Computed values

1. SiGe (#216), Ge knock-on, 4-fold coordinated by Si, 144 atoms in the cell, 0 K, knock-on direction ≈3° from [111] and 68° from an outward bond vector, Si atom 4.1 Å ahead and 2.1 Å off that line, one run with recoil energy 13.1 eV: r2SCAN molecular dynamics time of maximum potential energy 248.7 fs, distance of the primary knock-on atom (PKA) from its initial position when the potential energy is highest 5.23 Å, Ge–Ge distance of closest approach in the simulation cell 2.40 Å, minimum Ge–Si distance reached in the cell 2.19 Å, Si–Si distance of closest approach in the simulation cell 2.39 Å
2. antipolar orthorhombic (Pbca) HfO2 with Zr on 25% of the cation sites, with the dopants filling adjacent cation planes in turn, normal to the polar phase's a axis, no external stress, supercell composition Hf$_{24}$Zr$_{8}$O$_{64}$: r2SCAN+rVV10 cell volume normalized per cation site 33.06 Å³
3. fluorinated α-phase Al$_{2}$O$_{3}$(0001) with 15.3 F per square nanometre, reaction Al(dmae)* + 2 F* → Al vacancy + AlF2(dmae)(g) (dmae = 2-dimethylaminoethoxide) at a top Al atom (originally bonded to 3 O and 3 F), 1.37 nm² slab cell: rev-vdW-DF2//r2SCAN+rVV10 (remark: not checked against measurements) etch product desorption energy 3.13 eV
4. polar orthorhombic (Pca21) Hf0.5Zr0.5O2 with Mg on 6.25% of the cation sites and compensating vacancies on 3.12% of the O sites, stress-free, one quasi-random Hf15Zr15Mg2O62 cell, single domain, axis 1 the long one and 3 along the polarization as counted from fluorite: r2SCAN+rVV10 (remark: not checked against measurements) elastic stiffness coefficient c44 (Voigt notation) 76 GPa, elastic stiffness coefficient c55 (Voigt notation) 78 GPa, elastic stiffness coefficient c66 (Voigt notation) 104 GPa
5. free-standing (001) slab of polar orthorhombic (Pca21) Hf$_{0.5}$Zr$_{0.5}$O$_{2}$ with 6 cation layers, [001] polar axis, layer-by-layer Hf/Zr ordering, HF adsorption on both faces (1 per face per 26 Å²), faces assigned by as-cut polarity: r2SCAN+rVV10 (remark: not checked against measurements; the film left that phase as it relaxed, and what it became depends on the search) average bond length in cation layer 1 from the positive polar surface 2.087 Å, average bond length in cation layer 2 from the positive polar surface 2.119 Å, average bond length in cation layer 3 from the positive polar surface 2.120 Å, average bond length in cation layer 4 from the positive polar surface 2.120 Å, average bond length in cation layer 5 from the positive polar surface 2.119 Å, average bond length in cation layer 6 from the positive polar surface 2.087 Å
6. glassy InGaZnO$_{4}$, O atom (bonded to 2 Ga and 1 Zn; 3.65 Å from the defect) at an O vacancy (charge 0; the missing O was bonded to 1 In and 2 Zn; nearest metals Zn at 1.9 Å, In at 1.9 Å, Zn at 2.3 Å, Ga at 2.8 Å and Ga at 3.0 Å): r²SCAN (remark: such values missed their lab check; a learned potential made the glass) oxygen-17 quadrupolar coupling C_Q 6.15 MHz, η$_{Q}$ 0.32
7. elemental silicon (Si), gallium at a substitutional site next to gallium at a substitutional site, lowest formation energy configuration for each q: r²SCAN minimum principal component of the elastic dipole tensor for q = 0 (positive = expansive) -3.2 eV, intermediate principal elastic dipole component, charge 0 (sign convention: positive = expansive) 8.8 eV, P$_{1}$ in the 0 charge state (elastic dipole principal values ordered P$_{1}$ ≥ P$_{2}$ ≥ P$_{3}$, positive for dilatation of the crystal) 8.8 eV
8. cadmium(II) telluride (CdTe) (#216), (111)-oriented surface, complementary Cd and Te terminations from cleaving a 2.84 Å interplanar gap, 18.9 Å slab, geometry optimized with 1×1 periodicity: r²SCAN (remark: may depend on the slab's thickness; on a k-mesh that may miss the band edges) calculated electronic gap of the slab including its surface bands 0.00 eV
9. interstitial C at the coincidence interface of Al-terminated θ-CuAl2(001) with TiN(001), interfacial solute density of one atom per 0.72 nm², 1:4 surface cells in coincidence at 0°, TiN side strained by 0.3% and 0.3%: RPBE (remark: the same calculation in r2SCAN missed its lab check; an idealized interface, with no sites tried inside the TiN) Rice-Wang change in work of separation per solute atom, solute on the TiN fracture surface (negative if embrittling) 0.81 eV
10. P→Al substitution (P in place of Al) at the Σ3 (112)[1-10] symmetric tilt GB in CsCl-structure RuAl, 1 solute atom per 0.87 nm²: r²SCAN (remark: not checked against measurements; the host has moments that may be an artifact) Rice-Wang change in work of separation per solute atom, solute at its most stable site on either fracture surface (negative if embrittling) -0.95 eV, change in the Griffith work of interfacial separation due to the solute (most stable site on either fracture surface) -0.17 J m-2, FS segregation energy of the solute from a substitutional site in bulk RuAl, minimum-energy site on either fracture surface (negative = bound) -0.89 eV
11. hydroxylated monoclinic HfO2(001), with 7.6 bridging OH per nm², reaction O-H* + GaMe3 → O-GaMe2* + CH4 (first ligand exchange), 1.06 nm² cell: transition-state theory on HSE06-D3(BJ)//r2SCAN+rVV10 (remark: r2SCAN+rVV10 missed its lab check on barriers) log10 reaction rate (s⁻¹ per free site, from the gas, 1 Torr, 400 °C) 4.4, log10 of the rate constant (s⁻¹) for reaction from the adsorbed state at 100 °C 5.2, log10 of the rate constant (s⁻¹) for reaction from the adsorbed state at 200 °C 6.9, log10 of the rate constant (s⁻¹) for reaction from the adsorbed state at 300 °C 8.0, log10 of the rate constant (s⁻¹) for reaction from the adsorbed state at 400 °C 8.7
12. the aqueous conversion of [Cu(C3H6NO2)(H2O)] (distorted T-shaped, singlet, ligand bound by 1 amine N and 1 carboxyl O) to [Cu(C3H6NO2)(H2O)2] (T-shaped, singlet, ligand bound by 1 amine N), balanced by liquid water; ligand, in any protonation state: L-alaninate: LC-ωPBE-D3(BJ)/SMD//B3LYP-D4 with no outer waters (remark: not checked against measurements) standard ΔG at 25 °C 19.6 kJ mol⁻¹
13. gaseous TaBr, name: tantalum monobromide: ωB97M-V//ωB97X-D3(BJ) (remark: not checked against measurements; includes a large, rough spin-orbit shift; a ground state's spin is unsure) vertical ionization energy 7.59 eV, adiabatic ionization energy 7.52 eV
14. non-crystalline In–Ga–Zn oxide with [In]:[Ga]:[Zn] = 2:1:1, O atom (bonded to 2 In and 1 Ga; 3.58 Å from the defect) at an O vacancy (charge +2; the missing O was bonded to 1 In, 1 Ga and 2 Zn; nearest metals Zn at 1.9 Å, Ga at 2.0 Å, In at 2.0 Å, Zn at 2.7 Å and Zn at 3.7 Å): LAK on r2SCAN geometries (remark: such values missed their lab check; a learned potential made the glass; includes a lasting rearrangement of the glass) oxygen-17 quadrupolar coupling C_Q 2.83 MHz
15. reaction Al(CH2CHCH2)(N(CH3)2)* → Al(N(CH3)2)* + CH2CHCH2* on Al/Co-terminated CoAl(110): rev-vdW-DF2 (remark: this method puts whole depositions too far uphill) ΔE$_{rxn}$ (species adsorbed separately) -0.28 eV
16. gas-phase DEA reaction SeOF$_{4}$ + e⁻ → SeOF$_{3}$ + F⁻: r2SCAN-D4//ωB97X-D3(BJ) (remark: not checked against measurements) thermochemical onset at 0 K -0.35 eV